{"formula": "TlGaTeSe", "sg": "#46", "xc": "PBEsol", "average volume per atom [Å³/atom]": 27.5}
{"formula": "orthorhombic perovskite BaTiO3", "case": "neutral missing O atom (next to 1 Ti), 30-atom simulation cell", "xc": "revPBE", "remark": "doubtful: the moment doesn't fit the electron count, so bands are partly filled on this k-mesh", "cell spin magnetic moment [μ_B]": 1.429, "largest single-site spin moment (m_max) [μ_B]": 0.300}
{"formula": "HfNbCN", "sg": "#160", "case": "Ta substitutional on Nb, 1-in-7 replacement", "xc": "PBEsol", "ΔE_sub [eV]": -0.06}
{"formula": "Ge2As2Te5", "sg": "#164", "case": "B substitutional on Ge, 1-in-8 replacement", "xc": "MACE-MPA-0 (machine-learned potential)", "remark": "doubtful: it includes the strain energy of another functional's geometry", "ΔE_sub [eV]": 2.32}